formula & space group & theory & remark & magnetic moment [Bohr magnetons per atom] \\
\hline
TlZrTeSe & P3m1, No. 156 & r2SCAN+rVV10 & - & 0.00 \\
LuSF & P-3m1, No. 164 & DFT-r2SCAN & - & 0.00 \\
NiNb$_2$Se$_6$ & P-3m1, No. 164 & r2SCAN+rVV10 & the magnetic order is undecided & 0.17 \\
InOCl & P4/nmm, No. 129 & HSE06+D3 & - & 0.00 \\
LiTaN$_2$ & R-3m, No. 166 & DFT-r2SCAN & - & 0.00 \\
TlTmS$_2$ & R-3m, No. 166 & DFT-r2SCAN & 4f moments left out & 0.00 \\
ThOsIrSiP & P4/nmm & DFT-r2SCAN & - & 0.00 \\
Fe$_3$CdAlB$_3$ & Cmcm, No. 63 & DFT-r2SCAN & - & 0.53 \\
W$_7$Tc$_8$ & Fm-3m, No. 225 & r2SCAN+rVV10 & - & 0.00 \\
CaZn2 & Imma & DFT-r2SCAN & - & 0.00 \\
Pd3Ga4 & Im-3m & DFT-r2SCAN & - & 0.00 \\
Zr$_2$Ti$_5$N$_8$ & C2/m, No. 12 & DFT-r2SCAN & - & 0.00 \\